## VTiS3Se in Cm
rVV10 results
volume: 19.5 Å³ per atom